DFT results

rev-vdW-DF2 gives WCr3O12 (space group Pm) a mean atomic volume of 12 Å³ per atom.
PBEsol gives cubic perovskite rubidium cadmium fluoride a mean atomic volume of 17 Å³ per atom.
PET-OMat-S (machine-learned potential) predicts that Nb2FeNaO6 (space group P4/mmm, No. 123) has a mean atomic volume of 13 Å³ per atom.
MACE-MPA-0 (machine-learned potential) gives HfZr2TiN4 (space group Pmm2) (+3% biaxial strain in the (001) plane) a mean atomic volume of 12 Å³ per atom.
PET-OMAD-S (machine-learned potential) predicts that Hg2BiBr (space group P3m1) has a mean atomic volume of 31 Å³ per atom.
LDA gives zinc-blende SiGe (space group F-43m) a mean atomic volume of 21 Å³ per atom.
PBE+D3(BJ) gives BiSbSeTe2 (space group Cm, No. 8) a mean atomic volume of 31 Å³ per atom.
PBE+U predicts that Cr2Tb2EuO7 (space group C2/m, No. 12) has a mean atomic volume of 12 Å³ per atom.